Calculated properties

* RhZr6As2 (space group P31m), neutral Zr-site vacancy (V(Zr)) (13-fold site), 27-atom supercell, elemental reference states: r2SCAN formation energy 2.91 eV
* MoZrSeTe3 (space group P3m1), neutral Te-site vacancy (V(Te)) (site 3 of 3), 24-atom supercell, elemental reference states: rVV10 formation energy 1.34 eV
* SiS, neutral S antisite on the Si site (S(Si)) in a sheet, silicon-rich, 48 atoms/cell: HSE06 (remark: doubtful: it includes the strain energy of another functional's geometry) formation energy 4.45 eV
* SnPb2SeTe2 (space group P3m1), neutral Se antisite on the Sn site (Se(Sn)), 24-atom supercell, elemental reference states: PBEsol (remark: doubtful) formation energy 1.96 eV
* CuY2Se (space group P2_1/m), neutral Y-site vacancy (V(Y)) (7-fold site), 32-atom supercell, elemental reference states: PBEsol formation energy 2.97 eV
* In2PdPt2Zr3Mg (space group Cm), neutral Zr-site vacancy (V(Zr)) (13-fold site), 27-atom supercell, elemental reference states: PBEsol formation energy 2.71 eV
* In3Pt12Ti (space group P4/mmm), neutral In-site vacancy (V(In)) (site 2 of 2), 32-atom supercell, elemental reference states: r2SCAN formation energy 2.92 eV
* Al5Ga3P7As (space group R3m), neutral Ga-site vacancy (V(Ga)) (site 2 of 3), 48-atom supercell, elemental reference states: r²SCAN+D4 (remark: doubtful: it includes the strain energy of another functional's geometry) formation energy 5.20 eV
* GaBa (space group P6_3/mmc), neutral native Ga interstitial (Ga(i)), barium-rich, 24 atoms/cell: SCAN (remark: doubtful: it includes the strain energy of another functional's geometry) formation energy 0.79 eV
* AlGa2N3 (space group Pm), neutral N-site vacancy (V(N)) (site 6 of 6), 24-atom supercell, elemental reference states: PBEsol formation energy 3.43 eV
* PdPt3CaB (space group P6/mmm), neutral Pt antisite on the Pd site (Pt(Pd)), 36-atom supercell, elemental reference states: PET-OMAD-S (machine-learned potential) formation energy 0.06 eV
* Y4Ni3Bi8 (space group P-4m2), neutral Ni interstitial, 30-atom cell, from the pure elements: r²SCAN+rVV10 formation energy 0.01 eV